Calculated properties

crystal, space group, system, functional, remark, result
CH3N3O2S, P-1, -, HSE06+D3, doubtful, directionally averaged hole effective mass (harmonic mean) 4.128 mₑ
TiNi2Al, Fm-3m, -, DFT-LDA, -, density of states within about 0.2 eV of the Fermi energy 0.840 states/eV per atom; mean Fermi speed 3.093 10⁵ m/s
Ba2LaRuO6, R-3, -0.8% uniaxial strain along [1-100], GGA-PBEsol, -, net magnetization 0.3 μB/atom
monoclinic Tl2CaMn2Te4, C2/m, -, optB88-vdW, -, net magnetization 0.0 μB/atom
SrRh2Si2, I4/mmm, -, GGA-PBEsol, -, density of states within about 0.4 eV of the Fermi energy 0.354 states/eV per atom; Hill-averaged shear modulus GH 77.59 GPa; E_VRH 188.2 GPa; elastic tensor component C11 236.2 GPa; elastic tensor component C12 101.5 GPa; elastic tensor component C13 60.37 GPa
AmOBr, -, sheet, GGA-PBEsol, doubtful, work function Φ 5.3 eV
orthorhombic MoSi3C4, Pmm2, "ordered, space group Pmm2", GGA-PBEsol, -, atomic volume 11 A^3/atom
monoclinic Cu2ZnHfSe3Te, Cm, -, HSE, -, calculated min. direct gap 1.448 eV
orthorhombic BeZn3TeS3, Amm2, -, BEEF-vdW, -, directionally averaged hole effective mass (harmonic mean) 0.357 mₑ; median optical transition energy 5.708 eV
PbSrSn2O6, P4/mmm, at 6 GPa, r²SCAN, -, atomic volume 13 A^3/atom
cubic LiZrIrSi, F-43m, -, DFT-LDA, -, atomic volume 14 A^3/atom
orthorhombic indium vanadate (InVO4), Cmcm, +1% equibiaxial strain in (001), PBEsol+DMFT, -, highest long-lived on-site d-electron moment in the paramagnetic (PM) phase 0.044 Bohr magnetons; instantaneous d-shell moment (maximum over sites) 1.476 Bohr magnetons